Simulation summary

With r²SCAN, we obtain for CaPtGe (P21/c) an unscreened plasma energy of the conduction electrons of 2.70 eV, a minimum unscreened plasma energy over polarizations of 2.08 eV, an energy of the lowest plasmon mode of 13.71 eV, a −Re(ε)/Im(ε) at a wavelength of 633 nm of 0.05, a solar absorptance αs (opaque) of 47 % and a luminous transmittance of a 10 nm thick film of 28 %.
With r2SCAN+rVV10 shifted to the HSE06 gap, we obtain for C20H12F6O4 (P-1) a static refractive index n(0) of 1.76, a clamped-ion dielectric permittivity ε(∞) of 3.10, a refractive index n (λ = 589 nm) of 1.83, a long-wavelength Δn of 0.521, an optical birefringence at 589 nm of 0.638 and an Abbe number of 12.
With r2SCAN+rVV10, we obtain for La3Y2Sb3 (P63/mcm) a largest sphere-integrated spin magnetisation of 0.33 μB.
Calculations on MgRh2Zn8 (C2/m) with r²SCAN yield a hyperbolic spectral bandwidth Δ(ħω) of 0.00 eV and a mean imaginary dielectric constant ε₂ due to interband transitions at wavelengths of 800 to 2500 nm of 45.
Calculations on K2NpZr2S6 (C2/m) with HSE06 yield a calculated E_gap of 0.0 eV.
With r²SCAN, we obtain for Sr2PdInO6 (P21/c) a K/μ of 2.57, a P-wave velocity VP of 5.99 km/s, a transverse speed of sound of 3.03 km/s, a mean sound velocity vm of 3.40 km/s, a θD of 429 K and a κL,min of 1.2 W/mK.
Calculations on InSe3 (P1) with r2SCAN+rVV10 yield a hole eff. mass (2° from a) of 0.36 m0, a mh* (3° from c) of 3.7 m0 and a hole effective mass at 3° from the normal to the ac plane of 26 m0.
Calculations on ytterbium stannate (Yb2Sn2O7) (Fd-3m) with r²SCAN yield a conduction-band effective mass of 11.00 m0.
With r²SCAN, we obtain for MgNi4B4 (P42/n) a heat of formation of -0.2 eV atom⁻¹.
Calculations on Cs3RbCu2F9 (P-3m1) with r²SCAN yield a mean Cs Bader volume of 31.5 Å³, a mean Rb Bader volume of 22.1 Å³, a mean Cu Bader volume of 8.3 Å³ and a mean F Bader volume of 14.0 Å³.
Calculations on Pd3Pb (Pm-3m) with r²SCAN yield a small-sphere absorption in water over the 400–700 nm range of 12 μm²/μm³ and a small-sphere absorption in water over the 700–1350 nm range of 1.9 μm²/μm³.
Calculations on Ba2Ir3O10 (C2/m) with r²SCAN yield a Ba 5p orbital occupancy per atom of 5.9, a DOS-weighted average of E − EF over occupied Ba 5p states of -11.40 eV, an Ir 5d orbital occupancy per atom of 6.3, a DOS-weighted average of E − EF over occupied Ir 5d states of -4.71 eV, an O 2p orbital occupancy per atom of 4.9 and a DOS-weighted average of E − EF over occupied O 2p states of -3.90 eV.
With r²SCAN, we obtain for Y8PtIn2 (C2/m) a density of states at the Fermi level with spin-orbit coupling of 0.86 per eV per atom.
Calculations on FrAlH4 (I41/amd) with r²SCAN yield a distance between the nearest aluminum and hydrogen atoms of 1.63 Å and a distance between the nearest francium and hydrogen atoms of 3.15 Å.
With r²SCAN, we obtain for LaFeSi2 (Cmcm) a DOS(EF) of 0.39 per eV per atom.
With r²SCAN, we obtain for LaSnGe (Cmcm) an absorptive part of the interband relative permittivity at 0.5 eV of 35, an absorptive part of the interband relative permittivity at 0.75 eV of 38, an absorptive part of the interband relative permittivity at 1 eV of 25, an absorptive part of the interband relative permittivity at 1.25 eV of 20, an absorptive part of the interband relative permittivity at 1.5 eV of 20 and an absorptive part of the interband relative permittivity at 2 eV of 14.